{"formula": "Zr4AuGaC2", "sg": "P-6m2", "case": "197Au Mössbauer spectrum", "xc": "r2SCAN", "Au Mössbauer ΔE_Q [mm/s]": -2.87, "Au-site V_zz [×10²¹ V/m²]": -27.1, "electric field gradient asymmetry η at the gold nucleus": 0.00}
{"formula": "tetragonal AuGa2IrSr", "sg": "P4/nmm, tetragonal", "case": "Mössbauer signal from 197Au nuclei", "xc": "r2SCAN", "Au Mössbauer ΔE_Q [mm/s]": 1.67, "Au-site V_zz [×10²¹ V/m²]": 15.7, "electric field gradient asymmetry η at the gold nucleus": 0.00}
{"formula": "monoclinic Au2CuLa8", "sg": "C2/m, monoclinic", "case": "Mössbauer signal from 197Au nuclei", "xc": "r2SCAN", "Au Mössbauer ΔE_Q [mm/s]": 2.30, "Au-site V_zz [×10²¹ V/m²]": 21.3, "electric field gradient asymmetry η at the gold nucleus": 0.34}
{"formula": "tetragonal Al9CaIr2", "sg": "I41/amd, tetragonal", "case": "Mössbauer signal from 193Ir nuclei", "xc": "r2SCAN", "Ir Mössbauer ΔE_Q [mm/s]": 2.07, "Ir-site V_zz [×10²¹ V/m²]": 12.5, "electric field gradient asymmetry η at the iridium nucleus": 0.66}
{"formula": "hexagonal In3Ir2Y3", "sg": "P-62m, hexagonal", "case": "Mössbauer signal from 193Ir nuclei", "xc": "r2SCAN", "Ir Mössbauer ΔE_Q [mm/s]": 4.47, "Ir-site V_zz [×10²¹ V/m²]": 29.0, "electric field gradient asymmetry η at the iridium nucleus": 0.00}
{"formula": "tetragonal AuGe2LaZn", "sg": "I-4m2, tetragonal", "case": "Mössbauer signal from 197Au nuclei", "xc": "r2SCAN", "Au Mössbauer ΔE_Q [mm/s]": -0.97, "Au-site V_zz [×10²¹ V/m²]": -9.18, "electric field gradient asymmetry η at the gold nucleus": 0.00}
{"formula": "tetragonal AlAuCu2", "sg": "P4/mmm, tetragonal", "case": "Mössbauer signal from 197Au nuclei", "xc": "r2SCAN", "Au Mössbauer ΔE_Q [mm/s]": -0.77, "Au-site V_zz [×10²¹ V/m²]": -7.31, "electric field gradient asymmetry η at the gold nucleus": 0.00}
{"formula": "monoclinic IrSnTe", "sg": "P21/c, monoclinic", "case": "Mössbauer signal from 193Ir nuclei", "xc": "r2SCAN", "Ir Mössbauer ΔE_Q [mm/s]": 2.19, "Ir-site V_zz [×10²¹ V/m²]": 14.1, "electric field gradient asymmetry η at the iridium nucleus": 0.22}
{"formula": "Ti2IrZn5", "sg": "Pbam", "case": "193Ir Mössbauer spectrum", "xc": "r2SCAN", "Ir Mössbauer ΔE_Q [mm/s]": 2.37, "Ir-site V_zz [×10²¹ V/m²]": 13.8, "electric field gradient asymmetry η at the iridium nucleus": 0.84}
{"formula": "orthorhombic Ag2Au", "sg": "Immm, orthorhombic", "case": "Mössbauer signal from 197Au nuclei", "xc": "r2SCAN", "Au Mössbauer ΔE_Q [mm/s]": -0.72, "Au-site V_zz [×10²¹ V/m²]": -6.63, "electric field gradient asymmetry η at the gold nucleus": 0.38}
{"formula": "hexagonal AuZn3", "sg": "P63/mmc, hexagonal", "case": "Mössbauer signal from 197Au nuclei", "xc": "r2SCAN", "Au Mössbauer ΔE_Q [mm/s]": -0.82, "Au-site V_zz [×10²¹ V/m²]": -7.73, "electric field gradient asymmetry η at the gold nucleus": 0.00}
{"formula": "SrCrIrO6", "sg": "P312", "case": "193Ir Mössbauer spectrum", "xc": "r2SCAN", "Ir Mössbauer ΔE_Q [mm/s]": 1.98, "Ir-site V_zz [×10²¹ V/m²]": 12.0, "electric field gradient asymmetry η at the iridium nucleus": 0.66}
{"formula": "CaAu2Al", "sg": "R-3m", "case": "197Au Mössbauer spectrum", "xc": "r2SCAN", "Au Mössbauer ΔE_Q [mm/s]": 2.41, "Au-site V_zz [×10²¹ V/m²]": 22.7, "electric field gradient asymmetry η at the gold nucleus": 0.00}
{"formula": "tetragonal AuCr2V3", "sg": "P4/mmm, tetragonal", "case": "Mössbauer signal from 197Au nuclei", "xc": "r2SCAN", "Au Mössbauer ΔE_Q [mm/s]": -1.72, "Au-site V_zz [×10²¹ V/m²]": -16.2, "electric field gradient asymmetry η at the gold nucleus": 0.00}
{"formula": "IrNb3S8", "sg": "C2/m", "case": "193Ir Mössbauer spectrum", "xc": "r2SCAN+rVV10", "Ir Mössbauer ΔE_Q [mm/s]": -1.85, "Ir-site V_zz [×10²¹ V/m²]": -12.0, "electric field gradient asymmetry η at the iridium nucleus": 0.08}
{"formula": "trigonal CoIr2", "sg": "P-3m1, trigonal", "case": "Mössbauer signal from 193Ir nuclei", "xc": "r2SCAN", "Ir Mössbauer ΔE_Q [mm/s]": 0.40, "Ir-site V_zz [×10²¹ V/m²]": 2.61, "electric field gradient asymmetry η at the iridium nucleus": 0.00}